Simulation summary

RPBE on rescaled rev-vdW-DF2 geometries predicts that stepped Ru(10-15) with one top-plane Ru atom replaced by F (F moves off-site on relaxation) (remark: the same calculation in rev-vdW-DF2 missed its lab check on pure metals) has an E_sub (F from HF(g) − ½H2(g), Ru to Ru(s)) of -0.10 eV and a segregation energy relative to the equivalent site 3.9 Å below the surface (negative if this site is favored) of -4.76 eV.